Calculated properties

r2SCAN+D4 predicts that TiH2Se4 (P2_1) has a magnetization M of 0.00 μB/atom.
Boltzmann transport at a constant relaxation time (r2SCAN's bands fitted to HSE06's, with spin-orbit coupling) predicts that AgScTe2 (R-3m) (temperature: 600, bands: hse06, doping: 19) has a Seebeck coefficient at 600 K and a hole concentration of 10¹⁹ cm⁻³ in the constant relaxation time approximation of 218 μV/K, a hole conductivity effective mass at 600 K and a carrier concentration of 10¹⁹ cm⁻³ of 0.23 m_e, a complexity factor at 600 K under 10¹⁹ cm⁻³ hole doping of 1.2, a p-type power factor maximised over carrier concentration at 600 K for a 10 fs scattering time of 7.0 μW/(cm K²), a doping-optimized p-type power factor along the most favorable axis at 600 K for a 10 fs scattering time of 19.6 μW/(cm K²) and a peak σS² along the most favourable axis relative to σS² along the least favourable axis at equal p-type doping (600 K) of 1.6.
DFT-HSE06 gives Ba2HfS4 (I4/mmm) a calculated lowest direct bandgap of 1.83 eV.
PET-OMAD, anharmonic (SCPH), static frequency at 300 K (on a structure that the potential relaxed and DFT didn't) gives K3BiF6 (R-3) (temperature: 300) a static SCPH frequency of the lowest zone-center optical mode at 300 K using an MLIP of -14 cm⁻¹.